First-principles data

optPBE-vdW gives a lead dopant on a tantalum site (next to 4 N and 2 O) in gamma-TaNO (substituted fraction x = 1/16) a calculated gap between filled and empty levels of 0.318 eV.

r2SCAN+rVV10 gives an iron dopant on a platinum site (site 1 of 5) in Pt<sub>12</sub>AuSb<sub>3</sub> in P4/mmm (substituted fraction x = 1/24) a density of states within about 0.4 eV of the Fermi level of 0.478 states/eV per atom, a spin polarisation near the Fermi level of -8.29 %, a net spin moment of the cell of 3.61 μB and a largest spin moment on one atom of 3.527 μB.

r2SCAN+rVV10 gives the (010) surface of CaNi2P4 in Fddd (6.9 Å film) a density of states within about 0.2 eV of the Fermi level of 0.374 states/eV per atom.

HISS gives a hafnium dopant on a lanthanum site in LaMnNP in P4/nmm (substituted fraction x = 1/8) a density of states within about 0.4 eV of the Fermi level of 0.134 states/eV per atom, a spin polarisation near the Fermi level of 32.84 %, a net spin moment of the cell of 30.57 μB and a largest spin moment on one atom of 4.073 μB.

r2SCAN+rVV10 predicts that the (110) surface of Hf2TaNi in P4/mmm (11.0 Å film) has a surface energy of 2.26 J/m².

DFT-PBEsol predicts that TaV<sub>3</sub>Pt<sub>4</sub> in Fmm2 has a volume of 14.4 Å³ per atom.

DFT-PBEsol gives a neutral tin vacancy defect (4-fold site) in SnSi<sub>3</sub>C in Cm (30-atom simulation cell) a density of states within about 0.4 eV of the Fermi level of 0.216 states/eV per atom.

r2SCAN+rVV10 gives the Hf<sub>3</sub>Co<sub>2</sub>NiSi<sub>3</sub> (11-20) surface in P3m1 (d<sub>slab</sub> = 7.9 Å) a density of states within about 0.2 eV of the Fermi level of 0.530 states/eV per atom.

DFT-HSE06 predicts that Mn4CoTe6 in R-3 has a calculated band gap of 0.00 eV.

DFT-r2SCAN predicts that the neutral arsenic self-interstitial in In<sub>5</sub>GaAs<sub>5</sub>Sb in Cm (36-atom simulation cell) has a largest shift of a host atom of 1.345 Å.

DFT-PBEsol predicts that spinel cadmium aluminum oxide has a volume of 10.6 Å³ per atom.

r2SCAN+rVV10 gives the MnAuAg (110) surface in I4mm (d<sub>slab</sub> = 7.1 Å) a surface energy of 1.33 J/m².

DFT-HSE06 predicts that a neutral Gd-on-Al antisite in GdAlO3 in R-3c (40-atom cell) has a net spin moment of the cell of 63 μB and a largest spin moment on one atom of 6.850 μB.

HISS predicts that the MoCu (110) surface in P4/mmm (d<sub>slab</sub> = 7.2 Å) has a work function of 4.10 eV.

PET-MAD-S 1.6 (machine-learned potential) predicts that Si substituting for Ge (5-fold site) in LaRuGe3 in I4mm (1 in 15) has a substitution energy of -0.05 eV.

MACE-MPA-0 (machine-learned potential) gives the Sr<sub>2</sub>GaSbP (010) surface in P2<sub>1</sub>/m (d<sub>slab</sub> = 4.4 Å) a surface energy of 0.56 J/m².

DFT-r2SCAN gives Bi substituting for Ge (site 2 of 9) in Sn2Ge9Si5 in Cm (1 in 27) a density of states within about 0.4 eV of the Fermi level of 0.163 states/eV per atom.

DFT-r2SCAN gives Si substituting for Ge in Hf3Ge in P1 (1 in 8) a substitution energy of -0.10 eV.

DFT-PBEsol gives the M-type gadolinium orthotantalate (010) surface (d<sub>slab</sub> = 11.0 Å) a surface energy of 1.41 J/m².

HSE12 gives the ordered W<sub>0.1</sub>Mo<sub>0.9</sub> (110) surface in P4/mmm (d<sub>slab</sub> = 4.4 Å) a calculated band gap of 0.00 eV.

PET-MAD-S 1.6 (machine-learned potential) predicts that InSbSnS in R3m has a bulk modulus of 33 GPa.

DFT-PBEsol gives W substituting for Sb in Y4SbAsSe2 in P2/m (1 in 4) a substitution energy of 6.14 eV.

DFT-r2SCAN predicts that a neutral vanadium vacancy defect in VO (vanadium(II) oxide) in P4/nmm (32-atom simulation cell) (remark: doubtful) has a mean outward shift of the defect site's first shell of neighbours of 0.018 Å and a largest shift of a host atom of 0.564 Å.

HISS predicts that a (100) slab of Ni<sub>5</sub>Ge (film thickness ~11 Å) has a density of states within about 0.2 eV of the Fermi level of 0.223 states/eV per atom, a spin polarisation near the Fermi level of -10.96 % and a largest spin moment on one atom of 0.898 μB.